DFT results

Ta2O11Se2 (R-3m, No. 166)
functional: r2SCAN and r2SCAN+rVV10
remark: has imaginary modes
electronic permittivity: 3.82
refractive index: 1.95
birefringence: 0.145
reflectance below the gap: 0.104
electronic polarisability: 24.6 Å³ per formula unit
highest polar longitudinal frequency: 1085 cm-1

CrHfVO6 (P42nm)
functional: r2SCAN+U
remark: has imaginary modes; without LO-TO splitting
highest zone-center phonon: 804 cm-1

Pb3P4O13 (P-1, No. 2)
functional: r2SCAN
rms displacement at 298 K (Pb, a): 0.108 Å
rms displacement at 298 K (Pb, b): 0.114 Å
rms displacement at 298 K (Pb, c): 0.111 Å
rms displacement at 298 K (P, a): 0.090 Å
rms displacement at 298 K (P, b): 0.092 Å
rms displacement at 298 K (P, c): 0.092 Å

MnCuAg2O4 (P2/m, No. 10)
functional: r2SCAN+U
vibrational free energy (50 K): 60 meV/atom
vibrational free energy (100 K): 57 meV/atom
vibrational free energy (200 K): 46 meV/atom
vibrational free energy (298 K): 26 meV/atom
vibrational free energy (600 K): -71 meV/atom
vibrational free energy (1000 K): -256 meV/atom

AlIrHfMg (F-43m, No. 216)
functional: r2SCAN
rms displacement along one axis at 0 K (Mg): 0.053 Å
rms displacement along one axis at 0 K (Hf): 0.028 Å
rms displacement along one axis at 0 K (Ir): 0.029 Å
rms displacement along one axis at 0 K (Al): 0.050 Å

6H-perovskite CoBa3Sb2O9, at 600 K
functional: r2SCAN+U
cubic forces at classical thermal displacements percent of harmonic: 22
four phonon percent of heat carrying phonons scattering: 32
tunnelling percent of conductivity: 44

Ga4CdSb4S (R3m, No. 160), mobile electrons
functional: r2SCAN+SOC
remark: The undoped crystal's own electrons and holes change the coefficient by 10 μV/K or more up to 10¹⁸ per cm³ at 600 K and up to 10¹⁹ at 900 K, and the second set's often at heavier doping and lower temperature too. Those values hang on the gap, and on giving electrons and holes the same relaxation time. r2SCAN usually makes a gap too narrow. HSE06 gives these bands a gap of 0.55 eV
Seebeck coefficient at 600 K (doping 1e+18 per cm³): -206 μV/K
Seebeck coefficient at 600 K (doping 1e+19 per cm³): -128 μV/K
Seebeck coefficient at 600 K (doping 1e+20 per cm³): -104 μV/K

ordered Ba0.75Sr2.25AlO4F (P422, No. 89)
functional: r2SCAN
vibrational free energy (50 K): 55 meV/atom
vibrational free energy (100 K): 53 meV/atom
vibrational free energy (200 K): 40 meV/atom
vibrational free energy (298 K): 19 meV/atom
vibrational free energy (600 K): -83 meV/atom
vibrational free energy (1000 K): -276 meV/atom

GaLaOS2 (Pca21, No. 29), at 300 K
functional: r2SCAN
cubic forces at classical thermal displacements percent of harmonic: 17
four phonon percent of heat carrying phonons scattering: 5
tunnelling percent of conductivity: 4

SnDyGe (Cmcm, No. 63)
functional: r2SCAN
rms displacement at 298 K (Ge, a): 0.081 Å
rms displacement at 298 K (Ge, b): 0.110 Å
rms displacement at 298 K (Ge, c): 0.079 Å

Rb2TiF6 (rubidium hexafluorotitanate) (P63mc, No. 186)
functional: r2SCAN
largest Pockels coefficient: 0.75 pm/V
largest n3r: 2.48 pm/V
largest n3r over the permittivity along the field: 0.39 pm/V

CdPdF6 (R-3), holes
functional: r2SCAN+SOC
remark: The holes are so heavy that they may hop rather than move in bands, which the calculation assumes
Seebeck coefficient at 300 K (doping 1e+18 per cm³): 775 μV/K
Seebeck coefficient at 300 K (doping 1e+19 per cm³): 576 μV/K
Seebeck coefficient at 300 K (doping 1e+20 per cm³): 379 μV/K
Seebeck coefficient at 300 K (doping 1e+21 per cm³): 187 μV/K